formula & space group & method & result \\
\hline
LiScF4 & Cccm & DFT-r2SCAN & calculated minimum direct energy gap 7.22 eV \\
FeMn$_3$Sb$_4$ & P-3m1 & DFT-PBE & ρ$_{calc}$ 7.65 g/cm^3; decomposition energy ΔE$_d$ (compound minus competing phases) 23 meV per atom; cohesive energy 3.41 eV per atom; total density of states (TDOS) at E$_F$ 0.61 per eV per atom \\
BCaO$_5$Ta & C2/c & DFT-r2SCAN & r2SCAN-calculated ε$_{inf}$ 4.07 \\
cadmium metagermanate ilmenite & R-3 & DFT-PBE & calculated minimum direct energy gap 1.59 eV \\
Ag$_2$Lu$_2$OSe$_3$ & P2$_1$ & r²SCAN+D4 & volume 21 Å3/atom \\
Er2Yb3Mg4 & I4mm & DFT-PBE & bulk modulus B$_0$ 31 GPa \\
Co$_3$O$_6$Sr & C2 & r²SCAN+U & volume 12 Å3/atom \\
MnNiO$_6$Te & P4$_2$nm & DFT-r2SCAN & ρ$_{calc}$ 6.09 g/cm^3; cohesive energy 4.46 eV per atom \\